DFT results

Q: What does r2SCAN give for Ir2ZnB in P63/mmc?
A: The Fermi-level DOS projected onto Ir 5d orbitals (per eV per Ir atom) is 0.47, the Fermi-level DOS projected onto Zn 3d orbitals (per eV per Zn atom) is 0.015 and the Fermi-level DOS projected onto B 2p orbitals (per eV per B atom) is 0.16.

Q: What does r2SCAN give for AlCe₃FeS₇ in P6₃?
A: The Bader partial charge averaged over Ce sites is 1.92 e, the Bader partial charge averaged over Fe sites is 1.06 e, the Bader partial charge averaged over Al sites is 2.35 e and the Bader partial charge averaged over S sites is -1.31 e.

Task: estimate the r2SCAN result for BaCuNi₂ in R3̄m.
Answer: ħω_p 4.36 eV, root-mean-square Fermi velocity 4.99 ×10⁵ m/s, ρλ 13.5 ×10⁻¹⁶ Ω m², smallest intraband plasma frequency 2.04 eV, largest principal plasma frequency 5.14 eV and product of resistivity and electron mean free path along the most favourable axis 9.71 ×10⁻¹⁶ Ω m²

Task: estimate the HSE06 result for CaF₆Na₂Ni in P2₁/c.
Answer: largest sphere-integrated Ni moment magnitude 1.76 Bohr magnetons